First-principles data

Q: What does PET-MAD-S 1.6 (machine-learned potential) give for LiPdGa2 in Fm-3m, #225 (+1.6% biaxial strain in the (001) plane) (remark: without LO-TO splitting)?
A: The highest phonon wavenumber at q = 0 (without LO–TO splitting) is 362 cm^-1.